Calculated properties

Formula & System & Theory & Remark & Result \\
\hline
bare (111) face of copper & reaction Ru(tmm)(CO)3 → Ru(tmm)(CO)2* + CO* (Ru(tmm)(CO)3 = tricarbonyl(trimethylenemethane)ruthenium) at a full inhibitor layer of hexanethiol (bound by HexSH → C6H13S* + ½ H2; 6.1 per nm²), less one molecule per cell,, 1.48 nm² periodic slab model & r2SCAN+rVV10 & an unconfirmed saddle; the inhibitors move aside, over an unknown barrier & Bader charge of the reacting Cu atom at the transition state 0.14 e; Bader charge of the reacting Ru atom at the transition state 0.71 e; Bader charge of the reacting C atom at the transition state 0.76 e \\
Cu2O(100) with 5.6 bridging OH per nm² (a model of copper's native oxide) & reaction [C6H6N]* + Hf(NMe2)4 → NMe2* + [C6H6N]Hf(NMe2)3 (Hf(NMe2)4 = tetrakis(dimethylamido)hafnium) at a full inhibitor layer of aniline (bound by aniline + OH* → C6H6N* + H2O; 4.2 per nm²), less one molecule per cell,, 1.43 nm² cell & r2SCAN+rVV10 & an unconfirmed saddle & Bader charge of the reacting Cu atom at the transition state 0.43 e; Bader charge of the reacting Hf atom at the transition state 2.39 e \\